First-principles data

Within PBEsol, Pt2CdCu (P4/mmm) is found to have a Debye temperature from elastic wave velocities of 268.2 K.